{"formula": "Hf2VS4Te2", "case": "neutral vanadium on the Te site in a sheet, 27 atoms per supercell", "xc": "DFT-PBEsol", "DOS within ~0.4 eV of E_F [states/eV per atom]": 0.516, "spin polarisation near the Fermi level [%]": 42.18, "M_tot per cell [μB]": 9.03, "largest atomic spin magnetic moment [μB]": 2.635}
{"formula": "Ru5Ni3", "sg": "#156", "case": "Cu_Ru (site 2 of 5), 20% Cu doping", "xc": "DFT (r2SCAN)", "remark": "doubtful: the cells may be in different spin or electronic states, so their differences needn't come from the stated change", "DOS within ~0.4 eV of E_F [states/eV per atom]": 1.089}
{"formula": "NbRh", "sg": "P4/mmm", "case": "In substituting for Nb, 25% In", "xc": "DFT (r2SCAN)", "DOS within ~0.4 eV of E_F [states/eV per atom]": 0.743}
{"formula": "Ti2Si", "sg": "#140", "xc": "TPSS", "DOS within ~0.4 eV of E_F [states/eV per atom]": 0.637}
{"formula": "Ti2Mo5", "sg": "#166", "xc": "DFT-PBEsol", "DOS within ~0.4 eV of E_F [states/eV per atom]": 0.776}
{"formula": "Pd5CuGa6", "sg": "Cmmm", "xc": "hybrid DFT (HSE06)", "DOS within ~0.4 eV of E_F [states/eV per atom]": 0.245}
{"formula": "1T-platinum diselenide", "case": "O_i^0, 27 atoms per supercell", "xc": "OFR2", "DOS within ~0.4 eV of E_F [states/eV per atom]": 0.203}
{"formula": "AuAg4In7", "sg": "Amm2", "xc": "DFT-PBEsol", "DOS within ~0.4 eV of E_F [states/eV per atom]": 0.373}
{"formula": "Ni8CuSn2Sb", "sg": "#8", "xc": "hybrid DFT (HSE06)", "DOS within ~0.4 eV of E_F [states/eV per atom]": 0.421}
{"formula": "Mo3Rh5", "sg": "Amm2", "case": "Mn substituting for Mo (site 3 of 3), 1 in 12", "xc": "DFT-PBEsol", "DOS within ~0.4 eV of E_F [states/eV per atom]": 0.812, "spin polarisation near the Fermi level [%]": 1.16, "M_tot per cell [μB]": 1.764, "largest atomic spin magnetic moment [μB]": 2.502}
{"formula": "Cr3Si-type triniobium aluminide", "case": "Be_Al, 1 out of 8", "xc": "hybrid DFT (HSE06)", "DOS within ~0.4 eV of E_F [states/eV per atom]": 0.864}
{"formula": "BaSbAs2", "sg": "#12", "case": "Pb_Sb, 1 out of 8", "xc": "r2SCAN+SOC", "DOS within ~0.4 eV of E_F [states/eV per atom]": 0.166}
{"formula": "CdSe", "sg": "Fm-3m", "case": "Cr substituting for Cd, 1 in 27", "xc": "DFT-PBEsol", "remark": "doubtful: the moment doesn't fit the electron count, so bands are partly filled on this k-mesh", "DOS within ~0.4 eV of E_F [states/eV per atom]": 0.132, "spin polarisation near the Fermi level [%]": 9.54, "M_tot per cell [μB]": 3.012, "largest atomic spin magnetic moment [μB]": 2.992}
{"formula": "Ti3Nb3Si4", "sg": "#38", "case": "Hf_Ti (6-fold site), 1 out of 9", "xc": "HSEsol", "DOS within ~0.4 eV of E_F [states/eV per atom]": 0.259}
{"formula": "SrIrGaO6", "sg": "P312", "case": "Pb substituting for Ga, 1 in 6", "xc": "DFT-PBEsol", "DOS within ~0.4 eV of E_F [states/eV per atom]": 0.638}
{"formula": "MnCu2Ga", "sg": "#123", "xc": "r2SCAN+rVV10", "DOS within ~0.4 eV of E_F [states/eV per atom]": 0.360, "largest atomic spin magnetic moment [μB]": 3.593}